First-principles data

At the PBEsol on r²SCAN geometries level, the model's only Ti atom bonded to four N and two O in the electrode in a stack of monoclinic ZrO2(010) between TiN(001) electrodes with 5.5 more O per nm² (remark: atoms' shifts narrowly missed their lab check; one small model of the interface) shows an initial-state Ti 2p binding-energy shift (relative to the mean line inside the electrode) of 1.08 eV.

According to r²SCAN+rVV10, a short-circuited SrRuO3/BaTiO3/SrRuO3 (001) capacitor with a tetragonal P4mm film and SrO-terminated electrodes (17 cation planes thick, ending in TiO2, at -2% biaxial strain, cubic perovskite SrRuO3 strained to fit the film, abrupt single-domain model, at the interface that the polarization points toward) (remark: not checked against measurements) has an areal density of contacts from the film's Ti to the electrode's Sr of 26.5 per nm², a shortest length of contacts from the film's Ti to the electrode's Sr of 3.37 Å, a mean length of contacts from the film's Ti to the electrode's Sr of 3.37 Å, an areal density of contacts from the film's Ba to the electrode's Sr of 6.6 per nm², a shortest length of contacts from the film's Ba to the electrode's Sr of 4.07 Å and a mean length of contacts from the film's Ba to the electrode's Sr of 4.07 Å.

According to DFT-r2SCAN, Si at the coincidence interface of Ru(0001) with Al-terminated α-Al2O3(0001) (one solute atom per 0.76 nm², matched at 3:1 surface cells, rotated by 30°, Al2O3 strained by -1.6% and -1.6%) (remark: not checked against measurements; an idealized interface, with no sites tried inside the Al2O3; the cell's two interfaces act on each other across the thin layer) has a segregation energy from a substitutional site in bulk Ru (negative if bound) (most stable site) of -0.58 eV.

According to harmonic transition-state theory on optB88-vdW//rev-vdW-DF2, cyclo[C(CH(CH2)(CH3))CHCHC(CH3)CHCH]_ad → cyclo[C(C(CH2)(CH3))CHCHC(CH3)CHCH]_ad + H_ad on the (10-15) surface of Ru (remark: the same calculation in rev-vdW-DF2 missed its lab check on barriers) has a log10 of the forward rate constant in s⁻¹ (200 °C) of 9.2, a log10 of the forward rate constant in s⁻¹ (300 °C) of 9.8, a log10 of the forward rate constant in s⁻¹ (400 °C) of 10.3 and a log10 of the backward rate constant in s⁻¹ (300 °C, per site at unit coverages) of 3.4.

At the DFT-r2SCAN level, the hcp Ru(0001) / 7.1 C atoms per nm² / fcc Rh(111) junction (bottom → top, ε_max = 0.3%, close-packed rows ∥) (remark: this method missed its lab check; an idealized interface; it has moments that may be an artifact; a lower structure may exist) shows a work of separation (at the weakest cut) of 3.72 J/m².

At the DFT-HSE06 level, a Cu atom occupying a Si lattice site (Cu_Si) in sinoite (disilicon dinitride oxide) (charge 0, spin 3/2, about C1 symmetry, nucleus: Si with 1 O at 1.62 Å and 3 N at 1.71 to 1.73 Å, 3.16 Å from the atom with the most spin) (remark: the isotropic part lacks core polarization) shows a principal ²⁹Si hyperfine value (smallest in size) of 6.23 MHz, a principal ²⁹Si hyperfine value (middle in size) of 7.13 MHz and a principal ²⁹Si hyperfine value (largest in size) of 7.40 MHz.

According to r²SCAN-D4//PBE0-D3(BJ), the gas-phase reaction ZrEtCl3 → ZrHCl3 + C2H4 (remark: not checked against measurements) has a reaction enthalpy at 298 K of 150.2 kJ/mol.

According to scalar-relativistic r²SCAN, an isolated pair of neutral P and Zn atoms (lowest electronic state found, positive if the Zn end is positive) has a dipole moment (0.5 Å apart) of -0.09 D, a dipole moment (0.6 Å apart) of 3.08 D, a dipole moment (0.7 Å apart) of 1.30 D, a dipole moment (0.8 Å apart) of 0.98 D, a dipole moment (0.9 Å apart) of 0.98 D and a dipole moment (1 Å apart) of 1.11 D.

At the ωB97X-D3(BJ) level, gaseous LiI (name: lithium iodide) shows a Li-I distance of 2.372 Å.

At the HSE06 on r²SCAN geometries level, an In atom (neighbours O at 2.03, 2.19, 2.24, 2.31 and 2.39 Å; nearest metal Ga at 3.26 Å; 1.79 Å from the defect) at an O vacancy holding one H (charge 0; as H on metal; the missing O was bonded to 3 In and 1 Ga; nearest metals In at 1.8 Å, In at 1.9 Å, In at 2.5 Å, In at 3.3 Å and In at 3.4 Å) in amorphous In-Ga-Zn oxide (In:Ga:Zn = 4:1:1) (remark: not checked against measurements; a learned potential made the glass; it may ionize in a larger cell; this method's Ga and In couplings were 30 to 70% too small in two measured radicals; the isotropic part lacks core polarization; this form is never the stable one in HSE06) shows an isotropic ¹¹⁵In hyperfine coupling of 1711 MHz, a principal ¹¹⁵In hyperfine value (smallest in size) of 1660 MHz, a principal ¹¹⁵In hyperfine value (middle in size) of 1665 MHz and a principal ¹¹⁵In hyperfine value (largest in size) of 1809 MHz.

According to DFT-r2SCAN, an O atom (bonded to 1 In, 1 Ga and 1 Zn at 1.88 to 2.10 Å) in amorphous In-Ga-Zn oxide (In:Ga:Zn = 1:3:2) (defect-free, quenched sample 2) (remark: such values missed their lab check; a learned potential made the glass) has a quadrupole coupling C_Q of ¹⁷O of 5.21 MHz and a field-gradient asymmetry η of 0.66.

According to ωB97M(2)//PBE0-D3(BJ), the gas-phase reaction IrF5 + NH3 → IrF4(NH2) + HF (remark: not checked against measurements; the reactants first form a complex; the products need a change of spin; the barrier from the reactants' complex may be much higher) has an activation enthalpy at 298 K (one step, from separated reactants) of -116.7 kJ/mol.

According to DFT-r2SCAN, Pca2₁ HfO2 with 12.5% Yb on cation sites, compensated by vacancies on 3.12% of O sites (zero stress, single Hf28Yb4O62 SQS, lowest-energy unconstrained switching path found, 32 f.u. reversed) (remark: not checked against measurements) has a switching barrier of 34.5 meV per formula unit.

According to transition-state theory on HSE06-D3(BJ)//r²SCAN+rVV10, bis(cyclopentadienyl)dimethylhafnium adsorbed on a full inhibitor layer of (dimethylamino)trimethylsilane (bound by SiMe3(NMe2) + H* → SiC3H9* + C2H7N; 2.5 per nm²), less one molecule per cell, on amorphous HfO2 surface with an OH density of 6.7 nm⁻² (1.19 nm² of surface per supercell) (remark: not checked against measurements; one patch of a glass that a learned potential made; with estimated vibrations) has a Arrhenius activation energy of molecular desorption (250 °C) of 1.17 eV, a log10 of the rate constant of molecular desorption in s⁻¹ (150 °C) of 3.9, a log10 of the rate constant of molecular desorption in s⁻¹ (250 °C) of 6.6 and a log10 of the rate constant of molecular desorption in s⁻¹ (350 °C) of 8.3.

According to DFT-r2SCAN, a C atom occupying a Pb lattice site (C_Pb) in rhombohedral Pb2ZrTiO6 (PZT 50/50) in R3m, rhombohedral (substitutional site 3a, coordination number 9 with O ligands, mean bond length at the site 2.77 Å) has a unpaired electrons (charge +2) of 0.0, a unpaired electrons (charge 0) of 0.0, a unpaired electrons (charge -2) of 0.0, a unpaired electrons (charge -3) of 1 and a unpaired electrons (charge -4) of 0.0.

According to transition-state theory on r²SCAN+rVV10, the reaction MoOCl4 → MoOCl3* + Cl* at a full inhibitor layer of aniline (bound by aniline → C6H6N* + ½ H2; 4.5 per nm²), less one molecule per cell, on bare TiN(100) (1.78 nm² cell, gas at 10 Pa) (remark: not checked against measurements; the product can fall back, so it assumes a further step that takes 1 s; with estimated vibrations) has a log10 of the net rate per site in s⁻¹, ignoring competing reactions (250 °C) of -4.7, a log10 of the net rate per site in s⁻¹, ignoring competing reactions (400 °C) of -3.5 and a log10 of the net rate per site in s⁻¹, ignoring competing reactions (550 °C) of -2.8.